DFT results

hydroxylated α-cristobalite SiO2(101) (4.9 OH/nm², single silanols), etch step (*O)3SiH + HCl(g) → (*O)3SiCl + H2(g) (HCl replacing H), 1.63 nm² cell; transition-state theory on RPBE//r2SCAN+rVV10 (remark: r2SCAN+rVV10 missed its lab check on barriers); log10 of the rate of crossing the barrier in s⁻¹ (from the gas at 1 Torr, per free site, 25 °C): -27.5; log10 of the rate of crossing the barrier in s⁻¹ (from the gas at 1 Torr, per free site, 250 °C): -14.6; log10 of the rate of crossing the barrier in s⁻¹ (from the gas at 1 Torr, per free site, 600 °C): -7.6; log10 of the rate constant of crossing the barrier in s⁻¹ (from the adsorbed state, 25 °C): -19.9
H-covered GaN(0001)-(2×2) surface with N adatoms, reaction In(CH3)3(g) + H* → In(CH3)2* + CH4(g) (exchange with a surface group; the molecule's C atom bonds to the surface group's H atom, and the rest of the molecule stays on the surface) at a surface N adatom, 1.05 nm² cell; transition-state theory on r2SCAN+rVV10 (remark: not checked against measurements); log10 of the rate of crossing the barrier in s⁻¹ (from the gas at 1 Torr, per free site, 700 °C): -1.2; log10 of the rate of crossing the barrier in s⁻¹ (from the gas at 1 Torr, per free site, 900 °C): -0.8; log10 of the rate of crossing the barrier in s⁻¹ (from the gas at 1 Torr, per free site, 1100 °C): -0.5; log10 of the rate constant of crossing the barrier in s⁻¹ (from the adsorbed state, 700 °C): 5.7; log10 of the rate constant of crossing the barrier in s⁻¹ (from the adsorbed state, 900 °C): 6.8; log10 of the rate constant of crossing the barrier in s⁻¹ (from the adsorbed state, 1100 °C): 7.6
clean InP(001)-(2×4) in the mixed-dimer model, reaction Si2H6(g) → SiH3* + SiH3* (dissociative adsorption; SiH3 goes to the P atom and SiH3 to the In atom) at the two atoms of one dimer (bare In and bare P), 2.77 nm² cell; transition-state theory on HSE06-D3(BJ)//r2SCAN+rVV10 (remark: r2SCAN+rVV10 missed its lab check on barriers); log10 of the rate of crossing the barrier in s⁻¹ (from the gas at 1 Torr, per free site, 400 °C): -1.4; log10 of the rate of crossing the barrier in s⁻¹ (from the gas at 1 Torr, per free site, 550 °C): -0.8; log10 of the rate of crossing the barrier in s⁻¹ (from the gas at 1 Torr, per free site, 700 °C): -0.3; log10 of the rate constant of crossing the barrier in s⁻¹ (from the adsorbed state, 400 °C): 6.0; log10 of the rate constant of crossing the barrier in s⁻¹ (from the adsorbed state, 550 °C): 7.1; log10 of the rate constant of crossing the barrier in s⁻¹ (from the adsorbed state, 700 °C): 7.8
H-terminated Si(100)-(2×1), one H per dimer atom, etch step (*Si)2(*SiH)SiF + H2O(g) → (*Si)2SiF(OH) + *SiH2 (H2O breaking the Si-Si dimer bond), 1.18 nm² cell; transition-state theory on ωB97M-V//r2SCAN+rVV10 (remark: r2SCAN+rVV10 missed its lab check on barriers); log10 of the rate of crossing the barrier in s⁻¹ (from the gas at 1 Torr, per free site, 25 °C): -12.5; log10 of the rate of crossing the barrier in s⁻¹ (from the gas at 1 Torr, per free site, 250 °C): -6.1; log10 of the rate of crossing the barrier in s⁻¹ (from the gas at 1 Torr, per free site, 600 °C): -2.6; log10 of the rate constant of crossing the barrier in s⁻¹ (from the adsorbed state, 25 °C): -7.1; log10 of the rate constant of crossing the barrier in s⁻¹ (from the adsorbed state, 250 °C): 0.8; log10 of the rate constant of crossing the barrier in s⁻¹ (from the adsorbed state, 600 °C): 5.0